Computed values

r2SCAN meta-GGA predicts that Sr3CaSe8 (P2, #3) (ε_[001] = +2.4%, uniaxial) has a volume of 28.6 Å³/atom.